compound  space group  theory  remark  result
C6H8P2O4S  P21/m, monoclinic  TASK  -  hole effective mass (harmonic mean over directions) 1.100 m_e
Sn4AtI7  Cm, monoclinic  LDA  -  hole effective mass (harmonic mean over directions) 0.516 m_e
Sb2S2Se  R-3m, rhombohedral  rev-vdW-DF2  -  hole effective mass (harmonic mean over directions) 0.351 m_e; Hill-averaged shear modulus GH 23.42 GPa; isotropic Young's modulus in the Voigt–Reuss–Hill (VRH) scheme 57.98 GPa; C11 91.11 GPa; C12 28.41 GPa
C10H10Br4N2Zn  P21/c  rVV10  doubtful  hole effective mass (harmonic mean over directions) 5.615 m_e